First-principles data

LaSmRh4Si4 [Cmmm, no. 65], -0.5% biaxial strain in the (010) plane by PBEsol+DMFT -> m*/m_band 1.041
Ti3Co5Al4 [Pmm2, no. 25], +4.5% biaxial strain in the (010) plane by PBEsol+DMFT (remark: doubtful: differences from other cells or methods may come from unequal k-meshes, smearings or other settings) -> m*/m_band 1.391